Calculated properties

Molybdenum at an interstitial site in α-gallium nitride (charge +3, spin 3/2, about Cs symmetry, nucleus: Ga with 4 N at 1.91 to 2.02 Å, 2.81 Å from the atom with the most spin) was studied in DD-PBE0 on HSE06 geometries (remark: the sign means little, as η is near 1), where its e²qQ/h for ⁶⁹Ga equals 26.9 MHz.